DFT results

formula & case & functional & remark & quadrupole coupling C_Q of ⁷¹Ga [MHz] \\
\hline
amorphous InGaZnO4 of low density (5.24 g/cm³) & Ga atom (bonded to 4 O; 3.73 Å from the defect) at interstitial H (charge +1; as a hydroxyl; nearest metals Ga at 2.4 Å, Zn at 2.5 Å, Ga at 2.7 Å, Ga at 3.4 Å and Zn at 3.5 Å) & LAK on r2SCAN geometries & such values missed their lab check; a learned potential made the glass & 7.1 \\